Calculations on a two-dimensional structure of Bi2SSeTe in R3m (layer number N = 1) with PBE+D3(BJ) (remark: doubtful) yield an E_vac − E_CBM of 4.41 eV. Calculations on B3 aluminum phosphide with GFN1-xTB (tight binding) yield a V/N of 21.5 A^3/atom. With DFT (PBE), we obtain for V(C)⁰ in wurtzite silicon carbide ((0001)-oriented, in-plane biaxial strain of +1.5%, supercell size 36 atoms) (remark: doubtful) a net spin magnetic moment per cell of 0.222 μB and a highest spin moment of any atom of 0.017 μB. Calculations on titanium nitride with DFT (PBEsol) yield an electronic density of states near the Fermi level (within about 0.4 eV) of 0.398 states/eV per atom. Calculations on BaSrF2ClI in Pm with SevenNet-l3i5+D3(BJ) (machine-learned potential) yield a V/N of 25.1 A^3/atom. With PBE0@PBE, we obtain for the (110) surface of Na3Cl2Br in I4/mmm (5.7 Å film) a VBM depth below vacuum of 8.01 eV. Calculations on the (11-20) InGaNAs surface in P3m1 (5.6 Å thin film) with DFT (PBE) yield an E_surf of 0.07 J/m^2. Calculations on the (11-20) surface of ferroelectric LiTaO3 in R3c (7.8 Å film) with DFT (PBE) yield a VBM depth below vacuum of 6.99 eV. Calculations on ZrCo6Si4Ge2 in P3m1 with DFT-LDA yield a formation energy referenced to the P6/mmm phases of ZrCo6Ge6 and ZrCo6Si6 of -3.105 meV atom⁻¹. With PW91, we obtain for a (010)-cut slab of TaWMo (≈14-Å-thick layer with the outermost Mo substituted by Re, indices in the ordered crystal's lattice basis) an electronic density of states near the Fermi level (within about 0.2 eV) of 0.594 states/eV per atom. With PET-MAD-S 1.6 (machine-learned potential), we obtain for the (110) cadmium telluride surface (13.8 Å thin film) an E_surf of 0.29 J/m^2. Calculations on diindium pentatelluride in I4/m with DFT (PBE) yield a computed Eg of 1.07 eV. Calculations on α-cesium chloride in Pm-3m with DFT (r2SCAN) yield an a-axis length of 4.139 Å, a density of 3.942 g/cm3, an average nearest-neighbor distance of 3.585 Å and a minimum distance between any two atoms of 3.585 Å. When it is measured, a = 4.12 Å and the density is 3.97 g/cm³ (cubic). Calculations on NiAg2Cu2Al5 in Cm with MACE-MPA-0 (machine-learned potential) yield a V/N of 15.2 A^3/atom. Calculations on V(Zn)⁰ (next to 4 Se) in ordered Cd0.25Zn0.75S0.5Se0.5 in P3m1 (vs. pure elements, 32 atoms/cell) with DFT (PBE) yield an E_form of 3.24 eV. Calculations on H(i)⁰ in manganese sulfide in R-3m (28 atoms/cell) with PBEsol+U yield a net spin magnetic moment per cell of 1 μB and a highest spin moment of any atom of 4.452 μB.